Calculated properties

| Formula | Symmetry | System | Theory | Remark | ⁴³Ca principal hyperfine constant A_1 (smallest in magnitude) [MHz] | ⁴³Ca hyperfine tensor eigenvalue of intermediate absolute value [MHz] | Principal ⁴³Ca hyperfine coupling largest in magnitude [MHz] |
|---|---|---|---|---|---|---|---|
| wurtzite AlN | #186 | zinc–calcium complex (Zn_Al–Ca_Al), charge +1, spin 3/2, about Cs symmetry, nucleus: Ca with 5 N at 2.19 to 2.74 Å, part of the defect, 2.22 Å from the atom with the most spin | hybrid DFT (HSE06) | a state with opposed spins is lower; the ground state is unsure; the isotropic part lacks core polarization | -17.3 | -23.6 | -26.0 |